Computed values

| Compound | Space group | System | Theory | Formation enthalpy [eV] |
|---|---|---|---|---|
| In₅LiSe₈ | F4̄3m | neutral V_Li defect, Li-rich limit | r2SCAN+rVV10 | 3.40 |
| CsAsO₃ | Pbcm | neutral V_O defect, O-rich limit | r2SCAN+rVV10 | 1.70 |